r²SCAN run on BeMgSe2 (Pna2_1), (110) facet finished: VBM depth below vacuum = 6.63 eV
r2SCAN, without spin-orbit coupling, over all directions run on Ga2Sr3O6 (I4/mmm) finished: electron effective mass m* = 0.41 m0
r2SCAN+rVV10 run on CsYZnTe3 (Cmcm), neutral Zn vacancy, Zn-rich finished: formation enthalpy = 2.63 eV
r²SCAN run on Hg2Na5 (C2/c) finished: formation energy from the elements = -0.16 eV/atom [experiment: Hg2Na5 (phase not stated): formation enthalpy = -93.8 kJ/mol]
r²SCAN run on GaCu3Li2 (R-3m), (0001) facet finished: vacuum work function = 3.76 eV
r²SCAN run on Hf3ZrN (Cm), interstitial S finished: binding energy of a single interstitial S atom = 2.69 eV, ΔV on adding one S atom = 14.4 Å3, change in total magnetization of the cell upon insertion of one S atom = 0.00 μB
the study of a defect (r2SCAN, against HSE06's band edges) run on AlInO3 (P6_3/mmc), iron interstitial (Fe_i) finished: defect formation energy at mid-gap under the most favorable growth conditions = 3.04 eV, ΔE_f of the interstitial (E_F at mid-gap, μ of the pure element) = 3.04 eV
spin-polarised G0W0@r2SCAN (with r2SCAN+U's spin-orbit coupling added) run on Ruddlesden-Popper Fe2Sr3O6, start: r²SCAN finished: G0W0 quasiparticle band gap including spin-orbit coupling (r2SCAN starting point) = 2.70 eV, CBM spin splitting (G0W0+SOC, r²SCAN starting point) = 0.00 eV, energy of the lowest unoccupied d level above the conduction band minimum (G0W0 on r2SCAN, with SOC) = 0.00 eV
r²SCAN run on Tl2Pd3Ba (P6mm), (10-10) facet finished: vacuum work function = 2.75 eV
r2SCAN+rVV10 run on Sn2Ca2As3P (C2) finished: magnetization M = 0.00 Bohr magnetons per atom
HSEsol run on cubic pyrochlore Sc2Ge2O7 finished: theoretical bandgap = 5.65 eV
r²SCAN run on Sc5Sb3S (P63/mcm) finished: max. atomic moment = 0.18 μB, magnetization = 0.00 T, magnitude of the spin polarization at the Fermi level = 0.00 %, energy by which FM order is favored over the best competing order = -4 meV per magnetic atom
PBEsol run on C15 CaPt2 (Fd-3m) finished: magnetization M = 0.00 Bohr magnetons per atom
r²SCAN run on Al35GaAs36 (P-3m1) finished: cell volume per atom = 18.1 A^3/atom
r²SCAN run on Zn6RhCa2 (R-3m) finished: bulk modulus K = 75 GPa
r²SCAN run on SrTm2S4 (Pnma) finished: electron effective mass for density of states calculations = 0.57 m0, hole density-of-states effective mass = 1.39 m0, minimum energy separation to the next conduction band for states near the CBM = 0.31 eV, electron effective mass in the lightest direction = 0.29 m0, effective electron mass m_n* in the direction of largest mass = 1.03 m0, splitting between the spin-up and spin-down conduction band minima = 0.00 eV
HSE06 run on AgIn7Nb8F48 (R-3) finished: theoretical bandgap = 3.74 eV
r²SCAN run on Co5Pt4 (I4/mmm), (110) surface finished: vacuum work function = 5.02 eV
r2SCAN+rVV10 run on ZrTe3 (P2_1/m) finished: bulk modulus K = 34 GPa
r2SCAN+rVV10 run on NiFeSi (Pnma) finished: formation energy from the elements = -0.36 eV/atom
r2SCAN+rVV10 run on Y2GaAs (Cmcm) finished: cell volume per atom = 24.3 A^3/atom
the study of adsorption in HSE06+D4 (starting from r2SCAN+rVV10's structures) run on Sn3AgCs (I4mm), (001) facet finished: E_ads(H) from HSE06+D4 = 0.07 eV
r²SCAN run on spinel In2ZnO4 (Fd-3m) finished: cell volume per atom = 12.7 A^3/atom
r²SCAN run on InCu4 (I4/m) finished: shear modulus = 25 GPa, E-modulus = 71 GPa
r2SCAN+rVV10, against HSE06's band edges run on SiSe2 (Ibam), vanadium on the silicon site finished: donor ionisation energy (E_C − E_D) = 2.40 eV, acceptor ionisation energy (E_A − E_V) = 1.74 eV, trap depth of the deepest defect level, relative to the nearest band edge = 0.88 eV
HSE06 run on BiInTe (Pnma) finished: theoretical minimum direct band gap = 1.06 eV, theoretical band gap with SOC = 0.49 eV
RPBE run on Ti2ScN2 (Immm), (103) facet finished: energy of nitrogen adsorption with the revised Perdew–Burke–Ernzerhof (RPBE) functional = -2.98 eV
r²SCAN run on Cd3PrP3 (P6_3/mmc) finished: crystallographic density D_x = 5.61 g/cm^3, energy relative to the most stable decomposition products = -18 meV/atom
r²SCAN run on Fe14CoAl (Cmmm) finished: shear modulus = 79 GPa, E-modulus = 206 GPa
G0W0@r2SCAN, before the exciton run on monoclinic NbInO4 finished: theoretical G0W0 band gap without excitonic effects = 5.05 eV
r²SCAN run on ordered Hf0.5Ti1.5Si (Fmm2) finished: crystallographic density D_x = 6.42 g/cm^3, energy relative to the most stable decomposition products = 46 meV/atom, DOS at the Fermi level = 0.42 per eV per atom
r²SCAN run on GaPt2Ca3 (Fd-3m) finished: cell volume per atom = 22.3 A^3/atom